gas-phase electron-impact dissociative ionization ScCl₃(AsH₃) + e⁻ → Cl⁺ + ScCl₂(AsH₃) + 2e⁻ | B2GP-PLYP-D3(BJ)//ωB97X-D3(BJ) (remark: not checked against measurements) | thermochemical threshold energy at 0 K: 18.30 eV
a-InGaZnO₄ at a low density of 4.75 g/cm³, O vacancy (charge +1; the missing O was bonded to 2 In, 1 Ga and 1 Zn; nearest metals Ga at 1.9 Å, Zn at 2.4 Å, In at 2.7 Å, In at 2.8 Å and Zn at 3.4 Å) | HSE06 on r2SCAN geometries (remark: not checked against measurements; a learned potential made the glass; this form is never the stable one in HSE06) | standard deviation of the whole ESR pattern from In, Ga and H hyperfine splittings: 309.3 mT | standard deviation of the whole ESR pattern from In, Ga and H hyperfine splittings (without the nucleus that adds most): 7.0 mT | participation ratio of the spin (as a share of a cell of about 170 atoms): 0.037
orthorhombic NiSi₂P₃ (Imm2), r2SCAN-relaxed structure, a < c < b | r2SCAN + Boltzmann transport with a constant relaxation time (remark: this method missed its lab check on Hall coefficients for a constant mean free path; so anisotropic that a polycrystal's value can lie far from the mean) | ordinary weak-field Hall coefficient at 295 K (negative if electron-like) (field along a): 35.4 ×10⁻¹⁰ m³/C | ordinary weak-field Hall coefficient at 295 K (negative if electron-like) (field along b): 5.04 ×10⁻¹⁰ m³/C | ordinary weak-field Hall coefficient at 295 K (negative if electron-like) (field along c): 5.77 ×10⁻¹⁰ m³/C | ordinary weak-field Hall coefficient at 295 K (negative if electron-like) (averaged over directions): 15.4 ×10⁻¹⁰ m³/C
NHN(ads) → N₂(ads) + H(ads) on HfN(100) with mixed Hf/N termination | RPBE//rev-vdW-DF2 (remark: the program warned about an electronic state) | activation barrier from the adsorbed reactant: 0.93 eV
thermal ALD of Ru on Ru(10-15) from RuO4, then NH3, doses: 10 Pa for 2 s then 100 Pa for 10 s, with 5 s purges | a mean-field microkinetic model on r2SCAN+rVV10//rev-vdW-DF2 (worse than guessing on published processes) (remark: this model missed its lab check; every site acts as a step edge in the model) | lowest temperature of the ALD window (scanned from 50 to 400 °C): 250 °C | highest temperature of the ALD window (scanned from 50 to 400 °C): 400 °C
α-cristobalite-type SiO₂(101) with 4.9 CH₃/nm² attached to surface silicon atoms, C atom (in C4H12N2Sn, which has no bond to the surface; bonded to 3 H and N; one of 4 alike) of reacted Sn(NMe2)4 (split into C7H21N3Sn (with CH3 from the slab, with no bond to the surface) and C2H6N (on Si)), coverage = 0.61/nm2 | r2SCAN ΔSCF on r2SCAN+rVV10 geometries (remark: its lab check passed, but had no case like this; other products may be lower) | core-level C 1s binding energy (from the vacuum level of the adsorbate-free surface, calibrated to one measured line): 290.02 eV
complex of B-for-Al and Sc-for-Al substitutions at a (21-30)-plane 180° domain wall in the wurtzite phase of AlN, IDB* model, kink interval 2½ cells, step mechanism: kink motion, charge: 0, sites: (0.333, 0.667, 0) and (-0.667, -0.333, 0) in nonpolar parent cell coordinates, wall area per defect: 82 Å² | r2SCAN on r2SCAN+rVV10 geometries (remark: not checked against measurements) | binding energy to the wall (positive if they attract): 0.267 eV | size of its energy difference between the two domains: 0.000 eV
reaction Ir(EtCp)(cod)* → Ir(cyclo[C(CHCH3)CHCHCHCH])(cod)* + H* on Si-terminated IrSi(011) (axes b < a < c), cod: 1,5-cyclooctadiene | rev-vdW-DF2 (remark: this method missed its lab check; the barrier may be too low, as DFT didn't follow the whole path; the barrier may be far too high, as the path may not begin at the reactant's lowest pose) | activation barrier from the adsorbed reactant: 1.02 eV | energy of the transition state relative to the gas-phase reactant: -0.37 eV